GaAlAsSb (space group R3m) by GW (G0W0 from PBE) → calculated lowest direct band-gap energy E_dir 1.176 eV
NaLaZr₂O₆ (space group P4/mmm) by HSE06@PBE → calculated lowest direct band-gap energy E_dir 5.238 eV
Sr3HfTi2O9 (space group P4/mmm), +6.75% shear strain between [100] and [001] by r²SCAN (remark: doubtful: the cells may differ in a second way, such as a distortion that only some of them made, so their differences needn't come from the stated change) → calculated lowest direct band-gap energy E_dir 2.648 eV
MgSnO₂ (space group P4mm) by PBEsol0 → calculated lowest direct band-gap energy E_dir 3.419 eV
ordered Sn₀.₅Si₀.₅O₂ (space group Pmn2₁), -0.75% biaxial strain in the (100) plane by HSE06@PBE → calculated lowest direct band-gap energy E_dir 4.020 eV
K₂NaNb₃O₉ (space group P3m1) by PBEsol0 → calculated lowest direct band-gap energy E_dir 4.675 eV
ordered Sc₀.₅Al₀.₅N (space group P3̄m1) by HSE → calculated lowest direct band-gap energy E_dir 2.519 eV
CsNbF6 (space group R-3) by GGA-PBEsol → calculated lowest direct band-gap energy E_dir 5.660 eV
Ca2Ge (space group Fm-3m), +3% biaxial strain in the (001) plane by GGA-PBE → calculated lowest direct band-gap energy E_dir 0.535 eV
TiSi₃C₄ (space group P4̄m2) by PBE0 → calculated lowest direct band-gap energy E_dir 2.925 eV
HfGeSi4N8 (space group I-4) by PBE0 → calculated lowest direct band-gap energy E_dir 4.432 eV
AsSbSTe₂, ultrathin sheet, +1.6% biaxial strain in its plane by HSE06+D3(BJ) → calculated lowest direct band-gap energy E_dir 1.446 eV
TiO₂ (space group P6₂22), +2% biaxial strain in the (10-10) plane, other dimensions held by B3LYP → calculated lowest direct band-gap energy E_dir 4.937 eV; vs observed: unstrained TiO2 (anatase, I41/amd): smallest direct gap 3.5 eV
Sr₂IrVO₆ (space group I4/m) by revTPSS → calculated lowest direct band-gap energy E_dir 0.274 eV
Ag₂GeO₂ (space group C2/c) by GGA-PBEsol → calculated lowest direct band-gap energy E_dir 1.389 eV
ordered Hf₀.₅Zr₀.₅O₂ (space group P4̄m2), +1.2% biaxial strain in the (001) plane by GW (G0W0 from PBE) → calculated lowest direct band-gap energy E_dir 5.694 eV